PET-MAD-S 1.6 (machine-learned potential) gives Na4BrF3 in Pm-3m, No. 221 a GH of 20.62 GPa, a polycrystalline Young's modulus (Hill) of 51.64 GPa, an isotropic Poisson ratio (VRH) of 0.253, an isotropic aggregate VP of 4.690 km/s, a transverse acoustic velocity vT in polycrystalline form of 2.699 km/s and a Debye temperature from elastic constants of 348.5 K.
MACE-MPA-0 (machine-learned potential) predicts that NiCuAl3 in P3m1, No. 156 has a GH of 77.49 GPa, a polycrystalline Young's modulus (Hill) of 194.0 GPa, an elastic stiffness c11 of 225.3 GPa, an elastic stiffness c12 of 82.71 GPa, an elastic stiffness c13 of 67.87 GPa and an elastic stiffness c33 of 288.3 GPa.
PET-MAD-S 1.6+D3(BJ) (machine-learned potential) gives Cs2TiBrI2Cl3 in Cm a GH of 6.63 GPa, a polycrystalline Young's modulus (Hill) of 16.97 GPa, an ω_max(Γ) of the simulation cell of 339.1 cm^-1 and a ΔE_mix vs. I4mm Cs2TiBrI5 and I4mm Cs2TiBrCl5 of 10.75 meV atom⁻¹.
MACE-MPA-0 (machine-learned potential) gives ScInGa2Al4O12 in P1, No. 1 a GH of 75.44 GPa, a polycrystalline Young's modulus (Hill) of 194.9 GPa, an ω_max(Γ) of the simulation cell of 742.6 cm^-1, a ΔE_mix vs. Cm InGaAl2O6 and Cm ScGaAl2O6 of 2.544 meV atom⁻¹, an isotropic Poisson ratio (VRH) of 0.292 and an isotropic aggregate VP of 7.539 km/s.
RPBE gives SrCdSbF in P4/nmm, No. 129 a GH of 17.83 GPa, a polycrystalline Young's modulus (Hill) of 46.43 GPa, an elastic stiffness c11 of 83.73 GPa, an elastic stiffness c12 of 21.20 GPa and an elastic stiffness c13 of 25.86 GPa.
PET-MAD-S 1.6 (machine-learned potential) predicts that InAlS3 in R32, No. 155 has a GH of 40.19 GPa, a polycrystalline Young's modulus (Hill) of 105.2 GPa, an elastic stiffness c11 of 153.4 GPa, an elastic stiffness c12 of 73.40 GPa, an elastic stiffness c13 of 56.82 GPa and an elastic stiffness c33 of 146.0 GPa.
SevenNet-l3i5 (machine-learned potential) gives ordered Sc0.5In0.5N in C2/m, No. 12 a GH of 93.01 GPa and a polycrystalline Young's modulus (Hill) of 237.9 GPa.
PET-OMat-S (machine-learned potential) predicts that Ag3PtAu2 in C2, No. 5 has a GH of 29.89 GPa, a polycrystalline Young's modulus (Hill) of 83.10 GPa, an ω_max(Γ) of the simulation cell of 165.1 cm^-1, a ΔE_mix vs. C2/c Ag2Au and C2/c Pt2Au of -11.97 meV atom⁻¹, an isotropic Poisson ratio (VRH) of 0.390 and an isotropic aggregate VP of 3.370 km/s.